First-principles data

second transition state in the aqueous cleavage of the B-N bond of B(NH2)(OH)-NHB(NH2)2 (a cluster model of boron nitride) by HF, 3 further explicit waters, etchant at 1 mol/L, associative path; at this point: H transfer by ωB97M-V/SMD//B3LYP-D4 => Wiberg bond index of the B–N bond to the leaving group 0.72, IAO charge on the central B atom 0.92 e, IAO charge on the leaving N -0.81 e